First-principles data

We ran r²SCAN ΔSCF on r²SCAN+rVV10 geometries on an O atom (bonded to C and Si) of intact adsorbed Si(OEt)4 on clean (110) surface of tungsten (coverage 0.88 per nm²) (remark: not checked against measurements; partly dissociated, with a bond stretched by over 18%; at best metastable, as a reacted form is lower) and found that its initial-state part of the O 1s shift (relative to O bonded to C and Si in gaseous Si(OEt)4, after adding the adsorbate-free surface's work function) is 1.57 eV.
We ran r²SCAN ΔSCF on r²SCAN+rVV10 geometries on an O atom (bonded to H and O; donating an H bond to F) of intact adsorbed H2O2 on amorphous Al2O3 with a surface fluorine density of 7.2 nm⁻² (coverage 0.90 per nm²) (remark: its lab check passed, but had no case like this; one small patch, and a learned potential made the glass; the surface is metastable, as it has a lower form; a bond of the surface opens) and found that its initial-state part of the O 1s shift (relative to the substrate's own line) is 2.19 eV.
We ran r²SCAN ΔSCF on r²SCAN+rVV10 geometries on a surface O atom (bonded to 2 Hf, and to Cu of the adsorbate; 0.7 Å below the adsorbate-free surface's top heavy atom) beside the adsorbed product of the step O-H* + Cu(hfac)(vtms) → O-Cu(vtms)* + Hhfac (vtms = vinyltrimethylsilane) on hydroxylated monoclinic HfO2(-111) surface (2.3 terminal OH/nm², 2.3 bridging OH/nm²) (coverage 0.76 per nm²) (remark: its lab check passed, but had no case like this; the product may have lower forms) and found that its initial-state part of the O 1s shift (relative to the substrate's own line) is -0.35 eV.
When Ti on Hf's site next to a vacancy of Hf in HfSiO4 (I41/amd) (charge -2, atom: O with 1 O at 1.49 Å and 1 Si at 1.70 Å, 1.8 Å from the defect) is calculated with r²SCAN ΔSCF (remark: such values missed their lab check), the initial-state part of the O 1s shift (relative to the perfect crystal) is 1.47 eV.